crystal	symmetry	system	method	remark	calculated band gap [eV]	experiment
Ni3Pd3AgBi	#38	AFM, alternating (001) planes	GGA-PBEsol	-	0.00	-
Ruddlesden–Popper Ba3Hf2S7	#139	-	r²SCAN	-	1.06	-
BaInCuS3	#63	-	GGA-PBEsol	-	0.48	-
K4Zn4As2BiSb	#107	-	r2SCANh	doubtful: the run may have ended in a false, metastable or unconverged electronic or spin state	0.00	-
silver aluminum sulfide	#38	-	LDA	-	0.00	AgAlS2 (chalcopyrite, I-42d): band gap 3.13 eV
copper(I) telluride	#63	-1% isotropic strain within the (010) plane	HSE06+D3(BJ)	-	0.00	unstrained Cu2Te (phase not stated): optical gap 1.04 eV (approximate, optical)
MgZn3S3Te	P3m1	-	r²SCAN	-	0.84	-
Li2Si3O7	Pbcm	+0.8% uniaxial strain along [100]	HSE	-	7.16	-
Ti3Si5C8	P3m1	on the lattice of Zr3Si5C8	HSE	-	1.60	-
Zr2PtS6	#162	+2% isotropic strain within the (0001) plane	LDA	-	0.96	-
C18H16Cl2N4O2Te2	P-1	-	HSE06+D3	-	2.34	-
CaCu2VS4	I-42m	at 3 GPa	SCAN	-	0.00	-